DFT results

Crystal; Symmetry; Functional; Remark; Bulk modulus B_0 [GPa]
Li4SSe; P4/mmm; PET-OMat-S+D3(BJ) (machine-learned potential); -; 43
Au-Cu-Sn-Bi compound Au2Cu2Sn3Bi; P3m1, #156; PET-MAD-S 1.6 (machine-learned potential); -; 83
As3Cs2PRu4; Amm2, #38; GGA-PBEsol; -; 38
KFeCl3 (potassium iron chloride); C2/m, #12; GGA-PBEsol; -; 13
BrCaFeO2; C2/m, #12; CHGNet 0.3.0 (machine-learned potential); -; 48
Ti3TaRu4; P4/mmm; GGA-PBEsol; -; 242
Cs-Mg-Sn compound Cs2MgSn; Cmcm, #63; r²SCAN; -; 12
Zr-Ti-Cd-Au compound Zr3TiCd2Au2; P21/m, #11; PET-OMat-S (machine-learned potential); -; 98
Au-Cd-Ga compound Au7Cd2Ga2; C2/m, #12; r²SCAN; -; 82
Pd-Cu-Au compound Pd3Cu3Au2; Cmmm, #65; EAM (force field); -; 153
MnCr2TaO8 (manganese chromium tantalum oxide); Cmmm, #65; GGA-PBEsol; not the ground state; 230
Au-Al compound Au8Al; I4/mmm, #139; EAM (force field); -; 151
MnCu2Ge (manganese copper germanide); Cmcm, #63; SevenNet-0 (machine-learned potential); -; 104
Ta-Nb compound TaNb; R-3m, #166; MACE-MPA-0 (machine-learned potential); -; 207
Nb-Au compound NbAu5; P2/m, #10; r²SCAN; -; 161
FrK2NbO4 (francium potassium niobium oxide); I-42m, #121; GGA-PBEsol; -; 32